HSE06 hybrid DFT run on CuRbCs4Sb2 (R-3m) finished: calculated minimum vertical band gap = 1.570 eV
PET-OMat-S (machine-learned potential) run on ordered Hf0.5Zr0.5As0.5P0.5 (P-6m2) finished: E_f = -1.3 eV per atom
HSE06 hybrid DFT run on Co8NbHf2Sc (R3m), Rh_Co defect (site 2 of 4), 1 in 24 finished: density of states within about 0.4 eV of the Fermi energy = 0.795 states/eV per atom
DFT-LDA run on calcium hafnate (CaHfO3) (R-3), (0001) surface, 10.1 Å film finished: electron affinity = 1.0 eV
r2SCAN meta-GGA run on Sn7Fe3 (Im-3m), H_i^{0} defect, 40-atom cell finished: maximum host-atom displacement = 0.231 Å
HSE06 hybrid DFT run on Rh2B (Pnnm), (001) surface, 9.4 Å film finished: density of states within about 0.2 eV of the Fermi energy = 0.575 states/eV per atom
HSE06 hybrid DFT run on Al2Mn (Fddd), V_Mn^{0} defect, 24-atom cell finished: density of states within about 0.4 eV of the Fermi energy = 0.442 states/eV per atom, spin polarisation near the Fermi level = -38.79 %, total spin moment per cell = 20.28 μB, highest spin moment of any atom = 3.638 μB
HSE06 hybrid DFT run on Ga2MnCr3 (P4mm) finished: density of states within about 0.4 eV of the Fermi energy = 0.479 states/eV per atom